At the r2SCAN molecular dynamics level, the recoil ejection of TiH from the surface of initially bare TiN(100), then modified (added H: 1.4 per nm²) (kick along the outward normal to the group TiH as a whole, which has 5 Ti-N bonds to the surface and whose Ti lies 1.75 Å below the highest atom, 0.71 nm² cell at 0 K, one trajectory after a recoil of 8.95 eV) shows a backward pull on the TiH unit 8.8 fs into the trajectory of 2.90 eV/Å, a backward pull on the TiH unit 19.3 fs into the trajectory of 4.37 eV/Å, a backward pull on the TiH unit 29.8 fs into the trajectory of 4.06 eV/Å, a backward pull on the TiH unit 43.3 fs into the trajectory of 3.04 eV/Å, a backward pull on the TiH unit 62.8 fs into the trajectory of 1.19 eV/Å and a backward pull on the TiH unit 88.3 fs into the trajectory of 0.83 eV/Å.